According to PET-OMat-S (machine-learned potential), tetragonal ordered Cd₀.₅Hg₀.₅Te in P4/nmm (4 + 4 superlattice) has a volume of 29.7 Å³ per atom. At the DFT-HSE06 level, tetragonal Al4 Fe1 Mn1 in P4/mmm shows a volume of 12.8 Å³ per atom.